Calculated properties

chlorinated m-HfO₂(1̄11), Cl areal density 9.2 × 10¹⁴ cm⁻², ligand transfer Cl* + HI → I* + HCl, which hands I to a top Hf atom (originally bonded to 4 O and 3 Cl), 1.31 nm² slab cell by RPBE//r2SCAN+rVV10 (remark: not checked against measurements; a far lower form of the product probably exists; includes the strain of a crowded layer) → E(adsorbed products) − E(separated reactants) 1.46 eV
cleavage of AlHCl* into AlCl* + H* on a D0₂₃ ZrAl₃(110) slab terminated by Al by rev-vdW-DF2 (remark: this method puts whole depositions too far uphill) → ΔE_r (each adsorbed species calculated separately) 0.11 eV
pristine (111) facet of bixbyite-phase Y₂O₃, etch step PF3(g) → F (on 3 Y) + PF2 (on 1 O and 1 Y) (PF3 breaking its P-F bond), A_cell = 1.94 nm² by RPBE//r2SCAN+rVV10 (remark: not checked against measurements) → ΔE (separated reactants → product) -2.15 eV
amorphous porous organosilicate (SiCOH) with a 2:3 molar ratio of methyl groups to silicon (Si₂₇C₁₈O₄₅H₅₄ structural model), reaction Si-CH3 + CH3OH → Si-OCH3 + CH4 of one molecule with one Si-CH3 bond, average of 3 typical bonds by rev-vdW-DF2 on r2SCAN+rVV10 geometries (remark: the same calculation in r2SCAN+rVV10 missed its lab check on reaction energies; the glass is a bond-switching model) → reaction energy E_rxn (w.r.t. the isolated molecule and bare glass, by-product outgassed, negative if downhill) -1.13 eV
reaction Al(CH3)* → Al* + CH3* on Al/Ni-terminated NiAl(110) precovered with 5.3 Al(CH3) per nm², slab cell with a surface area of 0.94 nm² by optB88-vdW//rev-vdW-DF2 (remark: this method puts whole depositions too far uphill) → ΔE_r (each adsorbed species calculated separately) 1.29 eV
amorphous SiOₓ with x = 1.75 (modelled as Si40O70), reaction Si-O + HBr → Si-Br + H-O of one molecule with one Si-O bond, lowest found in a search over such bonds by rev-vdW-DF2 on r2SCAN+rVV10 geometries (remark: the same calculation in r2SCAN+rVV10 missed its lab check on reaction energies; the glass is a bond-switching model) → ΔE_r with respect to the isolated gas molecule and the empty glass host (exothermic if < 0) -0.33 eV
the reaction CHC(O)CHC(O)O* + O* → CC(O)CHC(O)O* + OH* on Pt(111) by optB88-vdW//rev-vdW-DF2 (remark: not checked against measurements) → ΔE_r (each adsorbed species calculated separately) 0.14 eV
the reaction CH2C(CH)O* → CH2C(C)O* + H* on Al/Cu-terminated η2-CuAl(001) (axes b < c < a) by optB88-vdW//rev-vdW-DF2 (remark: not checked against measurements) → ΔE_r (each adsorbed species calculated separately) 0.46 eV
otherwise H-covered diamond(111), reaction NH2* → NH* + H* (decomposition of an adsorbed fragment; the group's H moves to a surface C atom that is two bonds from its site) at two neighbouring top atoms (C-NH2 and bare C), 0.88 nm² cell by HSE06-D3(BJ)//r2SCAN+rVV10 (remark: not checked against measurements) → ΔE_rxn (product minus reactant energy) 0.05 eV
a-SiOCN containing 11 at.% H (Si₄₀O₄₀N₁₈C₁₀H₁₄ cell), reaction Si-C + CH3OH → Si-OCH3 + H-C of one molecule with one Si-C bond, one bond chosen as representative, 1.84 Å long, coordination 1 O + 3 C at the attacked Si and 2 H + 2 Si at the leaving C, angles to the bond at that C 105°, 109°, 114° by r2SCAN+rVV10 (remark: this method missed its lab check on reaction energies; the glass is a bond-switching model) → ΔE_r with respect to the isolated gas molecule and the empty glass host (exothermic if < 0) 0.58 eV
otherwise hydrogen-terminated Ge(111) surface, reaction Cl* + H* → HCl(g) (recombinative desorption) at two neighbouring top atoms (Ge-Cl and Sn-H), in-plane supercell area 1.25 nm² by r2SCAN+rVV10 (remark: not checked against measurements) → energy of reaction to the separated products 1.97 eV
scission of surface-bound CH₃C into surface-bound CH₃ and a carbon adatom on the Al/Ru termination of RuAl(110) by r2SCAN+rVV10//rev-vdW-DF2 (remark: not checked against measurements; the slab's lower magnetic state isn't used) → ΔE_r (each adsorbed species calculated separately) 0.44 eV
hydroxylated rutile SnO₂(110) with 4.7 terminal OH and 4.7 bridging OH per nm², reaction O-H* + O-GaEt2* → (O)2GaEt* + C2H6 (later ligand exchange; following O-H* + GaEt3 → O-GaEt2* + C2H6; the grafted Ga is bonded to one O and one OH of the surface), in-plane supercell area 1.29 nm² by RPBE//r2SCAN+rVV10 (remark: not checked against measurements; sensitive to the slab's thickness) → reaction energy to infinitely separated products (best site among those sampled) -0.49 eV
non-crystalline SiC hydrogenated to 42 at.% H (cell formula Si₄₀C₄₄H₆₀), reaction Si-H + H2S → Si-SH + H2 of one molecule with one Si-H bond, at one 1.49 Å Si–H bond selected for a low product energy, attacked Si coordinated by 1 H and 3 C, leaving H by 1 Si by rev-vdW-DF2 on r2SCAN+rVV10 geometries (remark: the same calculation in r2SCAN+rVV10 missed its lab check on reaction energies; the glass is a bond-switching model) → reaction energy E_rxn (w.r.t. the isolated molecule and bare glass, by-product outgassed, negative if downhill) -0.75 eV
AlN(101̄0) with Al-NH₂ and N-H surface groups, one on each top Al and N atom, reaction N-H* + N-Ta(NH2)4* → (N)2Ta(NH2)3* + NH3 (condensation; following N-H* + TaCl5 → N-TaCl4* + HCl and then N-TaCl4* + NH3 → N-TaCl3(NH2)* + HCl and then N-TaCl3(NH2)* + NH3 → N-TaCl2(NH2)2* + HCl and then N-TaCl2(NH2)2* + NH3 → N-TaCl(NH2)3* + HCl and then N-TaCl(NH2)3* + NH3 → N-Ta(NH2)4* + HCl; the grafted Ta is bonded to one N of the surface), in-plane supercell area 0.93 nm² by r2SCAN+rVV10 (remark: not checked against measurements; a surface group had already gained or lost an atom, unlike in the equation; the initial surface has a lower form; the starting fragment isn't quite the equation's) → energy of reaction to the separated products 1.05 eV, reaction energy to infinitely separated products (best site among those sampled) 0.16 eV, energy change of reaction up to the adsorbed products 0.00 eV
the reaction AlH(CH3)2* → Al(CH3)2* + H* on Al/Cu-terminated θ-CuAl2(101) by rev-vdW-DF2 (remark: this method puts whole depositions too far uphill) → ΔE_r (each adsorbed species calculated separately) -0.11 eV
hydroxylated α-Al2O3(0001), with 15.3 bridging OH per nm², reaction O-H* + Al(acac)3 → O-Al(acac)2* + Hacac (first ligand exchange), 1.37 nm² cell by r2SCAN+rVV10 (remark: not checked against measurements; other bonds change too) → E(separated products) − E(separated reactants) 0.03 eV, energy change on going from infinitely separated reactants to surface-bound products, before any desorb -0.58 eV, desorption energy E_des of the gaseous product 0.60 eV
Ge(110) surface with each topmost Ge atom bonded to one H atom, etch step (*Ge)(*GeH)GeCl2 + HCl(g) → (*Ge)GeCl3 + *GeH2 (HCl breaking the Ge-Ge chain bond; once the site has reacted with 1 HCl), A_cell = 1.36 nm² by r2SCAN+rVV10 (remark: not checked against measurements; other bonds change too) → ΔE (separated reactants → product) 0.07 eV
reaction Hf(CH3O)(MeCp)* → Hf(CH3O)* + (MeCp)* on Hf/N-terminated HfN(100) by rev-vdW-DF2 (remark: this method puts whole depositions too far uphill) → ΔE_r (each adsorbed species calculated separately) 1.45 eV
Ta(CH₃)NCl₂* → TaNCl₂* + CH₃* on the N-terminated ε-TaN(101̄1) surface by r2SCAN+rVV10//rev-vdW-DF2 (remark: this method puts whole depositions too far uphill) → ΔE_r (each adsorbed species calculated separately) -0.59 eV
glassy SrTiO₃, reaction Ti-O + NH3 → Ti-NH2 + H-O of one molecule with one Ti-O bond, single representative site, bond length 1.83 Å, nearest neighbors 5 O for the attacked Ti and 2 Ti and 2 Sr for the leaving O, whose other bonds lie at 90°, 94° and 129° to the breaking bond by r2SCAN+rVV10 (remark: this method missed its lab check on reaction energies; a learned potential made the glass; other bonds change too; the search is unsure in glasses with a metal; the attacked bond doesn't fully break) → ΔE_r with respect to the isolated gas molecule and the empty glass host (exothermic if < 0) 1.02 eV
glassy Hf₂Si₂O₅N₂, reaction Hf-O + H2 → Hf-H + H-O of one molecule with one Hf-O bond, one representative reaction site, r(Hf–O) = 2.33 Å, first shell of attacked Hf: 5 O + 2 N, of leaving O: 1 Si + 2 Hf, at 87° and 108° from the O–Hf bond by PBE0-D3(BJ) on r2SCAN+rVV10 geometries (remark: the same calculation in r2SCAN+rVV10 missed its lab check on reaction energies; a learned potential made the glass; other bonds change too; the search is unsure in glasses with a metal; the attacked bond doesn't fully break) → ΔE_r with respect to the isolated gas molecule and the empty glass host (exothermic if < 0) 1.00 eV
loss of one O atom from adsorbed CCCHCHCO to the Rh(100) surface, leaving CCHCHCC* and O* by optB88-vdW//rev-vdW-DF2 (remark: not checked against measurements) → ΔE_r (each adsorbed species calculated separately) 0.45 eV
decomposition of adsorbed AlH(CH₃)₂ to adsorbed AlH(CH₃) and CH₃ over Al/Sc-terminated Al₃Sc(111) with 10.3 preadsorbed scandium atoms per square nanometer, slab cell with a surface area of 1.16 nm² by optB88-vdW//rev-vdW-DF2 (remark: this method puts whole depositions too far uphill; the program warned about an electronic state; it may split as it lands; an adsorbed state may be short-lived) → ΔE_r (each adsorbed species calculated separately) -0.23 eV
hydroxylated bixbyite In₂O₃(111) with 3.4 OH per nm² in bridging sites, etch step *In + *OH + HBr(g) → *In-Br + H2O(g) (HBr turning OH into H2O), A_cell = 1.78 nm² by RPBE//r2SCAN+rVV10 (remark: not checked against measurements) → E(separated products) − E(separated reactants) -0.50 eV, reaction energy ΔE at the most favourable site found (isolated reactants to isolated products) -1.04 eV, final-state energy relative to the separated reactants (products still adsorbed) -1.05 eV
CH₃NCH* dissociation to CH₃N* + CH* on Ni₂Al₃(101̄1)-Al by RPBE//rev-vdW-DF2 (remark: not checked against measurements) → ΔE_r (each adsorbed species calculated separately) -1.17 eV
CH₃OH* → CH₃O* + H* on Ru(101̄5) precovered with 1.2 dmbd nm⁻², 1.69 nm² cell, dmbd: 2,3-dimethylbutadiene by rev-vdW-DF2 (remark: not checked against measurements) → ΔE_r (each adsorbed species calculated separately) -0.96 eV
SiF₂N(CH₃)₂* → SiFN(CH₃)₂* + F* on the Si/Ti-terminated C54-TiSi₂(131) surface (lattice parameters a < b < c) by rev-vdW-DF2 (remark: not checked against measurements) → ΔE_r (each adsorbed species calculated separately) -0.44 eV
α-cristobalite SiO2(101) with 4.9 single silanols per nm², reaction O-Ta(NMe2)4* + O → O-Ta(NMe2)3(NMeCH2)* + OH (hydrogen abstraction by a radical; following O-H* + Ta(NMe2)5 → O-Ta(NMe2)4* + HNMe2; the grafted Ta is bonded to one O of the surface), 1.63 nm² cell by RPBE//r2SCAN+rVV10 (remark: not checked against measurements; other bonds change too) → energy of reaction between isolated reactants and isolated products -1.02 eV
amorphous sp²-bonded BN, reaction B-N + HBr → B-Br + H-N of one molecule with one B-N bond, at one 1.48 Å bond picked as typical, with the attacked B bonded to 3 N, and the leaving N to 3 B at angles of 105° and 108° to the bond by PBE0-D3(BJ) on r2SCAN+rVV10 geometries (remark: the same calculation in r2SCAN+rVV10 missed its lab check on reaction energies; the glass is a bond-switching model) → ΔE_r with respect to the isolated gas molecule and the empty glass host (exothermic if < 0) 2.26 eV
elementary step H₂O(ads) + O(ads) → 2 OH(ads) on Ir(211) precovered with 9.1 O atoms/nm², slab cell with a surface area of 1.09 nm² by r2SCAN+rVV10//rev-vdW-DF2 (remark: not checked against measurements; the layer rearranges into a higher form than its reference, and a lower one may exist; the layer has a lower arrangement that the search missed; the search may have missed a lower arrangement of the layer) → ΔE_r (each adsorbed species calculated separately) -0.01 eV
x = 1.5 composition of a-SiOₓ modeled by Si₄₄O₆₆, reaction Si-O + HCl → Si-Cl + H-O of one molecule with one Si-O bond, average of 2 typical bonds by PBE0-D3(BJ) on r2SCAN+rVV10 geometries (remark: the same calculation in r2SCAN+rVV10 missed its lab check on reaction energies; the glass is a bond-switching model; at some sites the attacked bond doesn't fully break) → ΔE_r with respect to the isolated gas molecule and the empty glass host (exothermic if < 0) 1.00 eV